Computed values

compound, space group, theory, density of states within about 0.2 eV of the Fermi level [states/eV per atom]
cubic BPt6Zr2, #225, optB88-vdW, 1.112